{"compound": "monoclinic HfZrMo4O16", "space_group": "Pm", "system": "(001) plane strained biaxially by +1.6%", "method": "DFT (PBEsol)", "calculated min. direct gap [eV]": 3.411}
{"compound": "chalcopyrite CuBSe2", "space_group": "I-42d", "method": "DD-r2SCANH", "lowest photon energy hν with α ≥ 10 μm⁻¹ [eV]": 3.370, "power reflection coefficient at 589 nm [%]": 25.64, "refractive index at 589 nm": 3.051, "k at 589 nm": 0.000, "refractive index at 193 nm": 2.607, "k at 193 nm": 1.141}
{"compound": "orthorhombic CaMn2O5", "space_group": "Pmmn", "method": "DFT (r2SCAN)", "mean atomic volume [A^3/atom]": 10.3}
{"compound": "rhombohedral SnSi7C3Ge5", "space_group": "R3m", "system": "+0.75% shear deformation between [1-100] and [11-20]", "method": "hybrid DFT (HSE06)", "calculated E_gap [eV]": 0.00}
{"compound": "Hf3TaBi2As2", "space_group": "P3m1", "method": "MS0", "calculated E_gap [eV]": 0.00}
{"compound": "Ba3MnSb2O6", "space_group": "P-3m1", "system": "at 6 GPa", "method": "r2SCAN+rVV10", "average DOS within approximately ±0.4 eV of the Fermi level [states/eV per atom]": 0.163, "spin polarisation near the Fermi level [%]": 28.36, "largest atomic spin magnetic moment [μB]": 4.293}
{"compound": "Y4P3", "space_group": "R-3m", "system": "at 4 GPa", "method": "DFT (r2SCAN)", "average DOS within approximately ±0.2 eV of the Fermi level [states/eV per atom]": 0.328}
{"compound": "hexagonal HfO", "space_group": "P-62m", "method": "TASK", "remark": "doubtful: so small a gap may close between the k-points", "calculated E_gap [eV]": 0.05}
{"compound": "tetragonal Zr4AuIn3", "space_group": "P4/mmm", "method": "r2SCAN+SOC", "mean atomic volume [A^3/atom]": 21.3}
{"compound": "monoclinic Nb2SnSe6", "space_group": "C2/m", "method": "MS2", "average DOS within approximately ±0.2 eV of the Fermi level [states/eV per atom]": 0.473}
{"compound": "Rb2TeCl4Br2", "space_group": "I4/mmm", "method": "DFT (PBEsol)", "electron effective mass [m₀]": 0.48}
{"compound": "orthorhombic Y3Cu4Ge4", "space_group": "Immm", "method": "r2SCAN+rVV10", "calculated E_gap [eV]": 0.00}
{"compound": "monoclinic TiPt2S2Se4", "space_group": "Cm", "system": "+3% shear deformation between [100] and [010]", "method": "rev-vdW-DF2", "energy difference ΔE with respect to the unstrained lattice [meV/atom]": 2.542, "shear stress component [GPa]": 1.316}
{"compound": "monoclinic Hf4ZrTi3O4", "space_group": "Cm", "method": "r2SCAN+rVV10", "calculated E_gap [eV]": 0.00}
{"compound": "cubic PrPd2In", "space_group": "Fm-3m", "method": "DFT (PBEsol)", "formation enthalpy [eV atom⁻¹]": -0.66}
{"compound": "monoclinic SrCd4O5", "space_group": "C2/m", "method": "MACE-MPA-0 (machine-learned potential)", "K0 [GPa]": 106}